Simulation summary

At the PBE level, In3GaN2As2 (#156) shows an E_f of -0.01 eV atom⁻¹.
In the lab, unstrained SiSe2 (phase not stated) shows a band gap of 2.4 eV. According to PBE, silicon diselenide (#5) (+2% biaxial strain in the (001) plane) has a calculated energy band gap of 1.27 eV.
According to MACE-MPA-0 (machine-learned potential), NaFeSn2O6 (#15) (+1.6% biaxial strain in the (001) plane) (remark: not the ground state) has a volume per atom of 14.6 A^3/atom.
According to PET-OMat-S (machine-learned potential), Sr4ICl7 (Pm) has a lowest optical-branch frequency at the BZ center (negative for an imaginary mode) of 38.33 cm^-1.
At the r²SCAN level, Li2CuTlAs2 (R3m) (at 10 GPa) shows a calculated energy band gap of 0.00 eV.
At the PBE level, MgIrP2 (#160) shows a near-Fermi-level density of states (DOS, window half-width ≈ 0.2 eV) of 0.495 states/eV per atom and an average Fermi velocity of 5.022 10⁵ m/s.
According to r2SCAN+rVV10, Ta2WCN2 (#38) has a near-Fermi-level density of states (DOS, window half-width ≈ 0.2 eV) of 0.124 states/eV per atom.
According to PET-MAD-S 1.6 (machine-learned potential), thortveitite-type cadmium pyroarsenate (#12) (-0.75% biaxial strain in the (001) plane) has an E_strained − E_unstrained of 0.544 meV per atom and an average in-plane stress (tensile positive) of -0.854 GPa.
At the r²SCAN level, Fe2HfTiO6 (#146) shows a total magnetic moment per atom of 0.31 μB/atom.
According to revPBE, Sr3MgPtO6 (#167) (+0.8% uniaxial strain along [1-100]) (remark: doubtful) has an electron effective mass of 3.45 m_0.
At the PBE level, CrNi15Al4 (#123) shows an E_f of -0.36 eV atom⁻¹.
According to WC, KAlRu2O6 (Imm2) (remark: doubtful: the average over energy may be far from the value at the Fermi level itself, and can even change the other way) has a near-Fermi-level density of states (DOS, window half-width ≈ 0.2 eV) of 0.608 states/eV per atom.
At the PBEsol level, ZrSi2N4 (#11) (on the lattice of GeSi2N4) shows an electron effective mass of 1.02 m_0.
At the PBE level, AlSc3N4 (#47) shows a calculated energy band gap of 0.32 eV.
According to PW91, NaSbF6 (Fm-3m) has a calculated min. direct gap of 5.094 eV.
According to PBE, TaNb2Ru9 (#123) (-0.8% uniaxial strain along [110]) has an average strain perpendicular to the loading direction of 0.225 %.
Experiment gives VC (Fm-3m) a density of 5.81 g/cm³ (NaCl type, theoretical (from lattice)) and a = 4.15 Å (NaCl type). At the PBEsol level, rock-salt VC (Fm-3m) shows a density of 5.997 g/cm³, an average nearest-neighbor distance ⟨dNN⟩ of 2.058 Å, a unit cell dimension a of 4.116 Å and an average C-site bond length (6 nearest neighbors) of 2.058 Å.
According to rSCAN, BaAl2HfO6 (#123) has a calculated energy band gap of 2.41 eV.
At the PBEsol level, ZrMoN2 (#166) (+0.75% biaxial strain in the (0001) plane) shows a unit cell dimension a of 3.188 Å, a c-axis length of 14.79 Å, a density of 8.237 g/cm³, an average nearest-neighbor distance ⟨dNN⟩ of 2.209 Å, a smallest first-neighbour distance of molybdenum of 2.203 Å and a d_max from Mo to its first coordination shell of 2.203 Å.
According to PET-OMAD-S (machine-learned potential), tungsten phosphide (#109) (on the lattice of TaP) has a compression modulus of 171 GPa.
According to r²SCAN, an atomically thin sheet of ScSbS3 has an electron effective mass of 0.36 m_0.
According to PBE, In2GaAlO6 (#8) (+2.4% uniaxial strain along [100], other dimensions held) has a calculated energy band gap of 1.18 eV.
According to r²SCAN, cristobalite-like boron phosphate (+1% uniaxial strain along [100]) has a calculated min. direct gap of 8.393 eV.
At the rev-vdW-DF2 level, PtSi4C4Sn (#160) shows an E_f of -0.15 eV atom⁻¹.